{"formula": "B1 Cr1 Fe1", "sg": "C2/m, monoclinic", "xc": "DFT-r2SCAN", "states at the Fermi level [per eV per atom]": 0.51}